[MACE-MPA-0 (machine-learned potential)] Li2TlAsI6 (space group R-3): C44 = 4.44 GPa, Voigt-Reuss-Hill Poisson ratio ν_VRH = 0.263, polycrystalline longitudinal sound velocity = 2.037 km/s, transverse elastic wave velocity in the polycrystal = 1.155 km/s, Debye temperature derived from elastic moduli = 112.1 K
[SevenNet-0 (machine-learned potential)] Pb2SnMgTe4 (space group R-3m, no. 166): C44 = 33.67 GPa, Voigt-Reuss-Hill Poisson ratio ν_VRH = 0.280, polycrystalline longitudinal sound velocity = 3.138 km/s, transverse elastic wave velocity in the polycrystal = 1.734 km/s, Debye temperature derived from elastic moduli = 180.4 K
[PET-MAD-S 1.6+D3(BJ) (machine-learned potential)] Cs2SnBr4I2 (space group I4/mmm, no. 139), same cell size and shape as Cs2SnCl4I2: C44 = 16.67 GPa, Voigt-Reuss-Hill Poisson ratio ν_VRH = 0.350, polycrystalline longitudinal sound velocity = 2.554 km/s, transverse elastic wave velocity in the polycrystal = 1.228 km/s, Debye temperature derived from elastic moduli = 125.8 K
[MACE-MPA-0+D3(BJ) (machine-learned potential)] CdCu2I4 (space group I-42m, no. 121): C44 = 13.19 GPa, Voigt-Reuss-Hill Poisson ratio ν_VRH = 0.321, polycrystalline longitudinal sound velocity = 2.487 km/s, transverse elastic wave velocity in the polycrystal = 1.278 km/s, Debye temperature derived from elastic moduli = 134.3 K